Be$_2$Zn$_2$Te$_3$Se [No. 5]
functional: DFT-r2SCAN
hole mass (harmonic mean over directions): 0.299 m_e
highest zone-centre vibration of the computed cell: 476.0 cm⁻¹
energy of mixing from BeZnTe2 and BeZnSe2 in the I-42d structure: 16.64 meV/atom

Li$_3$H$_2$F [No. 71]
functional: DFT-r2SCAN
hole mass (harmonic mean over directions): 0.930 m_e

ClN₃Pb [P2₁/m]
functional: DFT-r2SCAN
remark: doubtful
hole mass (harmonic mean over directions): 0.855 m_e

Ba$_2$BO$_3$Br [No. 164]
functional: DFT-r2SCAN
hole mass (harmonic mean over directions): 1.760 m_e

ordered Mg₀.₂₅Cd₀.₇₅Se₀.₂₅S₀.₂₅Te₀.₅ [Pm, monoclinic]
functional: DFT-PBEsol
hole mass (harmonic mean over directions): 0.218 m_e
shear modulus (Hill average): 14.38 GPa
Young's modulus (Hill average): 39.10 GPa
highest zone-centre vibration of the computed cell: 303.7 cm⁻¹
energy of mixing from MgCd3Se2Te2 and MgCd3S2Te2 in the Amm2 structure: 1.662 meV/atom
Poisson's ratio (Hill average): 0.359

CdBe$_2$S$_2$Se [No. 21]
functional: HLE17
hole mass (harmonic mean over directions): 0.618 m_e

ZnCdBr4 [P2221]
functional: optB88-vdW
hole mass (harmonic mean over directions): 0.931 m_e

ZnHfN$_2$ [No. 122]
functional: GLLB-SC
remark: doubtful
hole mass (harmonic mean over directions): 1.550 m_e

Pb$_2$SnZnS$_4$ [No. 6]
functional: TASK
hole mass (harmonic mean over directions): 0.720 m_e

Zn$_3$MoO$_6$ [No. 148]
functional: r²SCAN+rVV10
hole mass (harmonic mean over directions): 2.542 m_e

LuSb2O4Cl [P4/mmm]
functional: DFT (LDA)
hole mass (harmonic mean over directions): 0.830 m_e

Tl$_5$Cl$_2$Br$_3$ [No. 12]
functional: DFT-PBEsol
remark: doubtful
hole mass (harmonic mean over directions): 0.376 m_e